DFT results

Calculations on beta-quartz GeO₂ with rev-vdW-DF2 (remark: doubtful) yield a harmonic average of the effective mass of holes over crystal directions of 3.460 m0.